Calculated properties

PBEsol on HSE06 geometries predicts that the Sc_Si-Cl_C associate in 4H-SiC (4H polytype, charge +1, spin 1/2, on the quasi-cubic site of C and the quasi-cubic site of Si, about Cs symmetry, nucleus: Sc with 4 C at 2.06 to 2.36 Å and 1 Cl at 2.49 Å, part of the defect, 4.11 Å from the atom with the most spin) (remark: not checked against measurements) has a CQ(⁴⁵Sc) of -43.5 MHz. HSE06 gives the Ti_Mg-Sc_Mg associate in MgO (charge 0, spin 3/2, about C2v symmetry, nucleus: Sc with 6 O at 2.12 to 2.22 Å, part of the defect, 2.71 Å from the atom with the most spin) (remark: not checked against measurements) a CQ(⁴⁵Sc) of 1.82 MHz and a nuclear quadrupole coupling asymmetry η of 0.77. HSE06 gives the Sc_Ga-Fe_Ga associate in GaN (charge 0, spin 5/2, about C1 symmetry, nucleus: Sc with 4 N at 2.05 to 2.07 Å, part of the defect, 3.21 Å from the atom with the most spin) (remark: not checked against measurements) a CQ(⁴⁵Sc) of -5.37 MHz and a nuclear quadrupole coupling asymmetry η of 0.19. HSE06 gives Sc on Hf's site next to Si on Hf's site in monoclinic HfO2 in P21/c (charge -2, spin 1/2, about C1 symmetry, nucleus: Sc with 7 O at 2.05 to 2.31 Å, part of the defect, 2.88 Å from the atom with the most spin) (remark: not checked against measurements) a CQ(⁴⁵Sc) of -10.6 MHz and a nuclear quadrupole coupling asymmetry η of 0.63.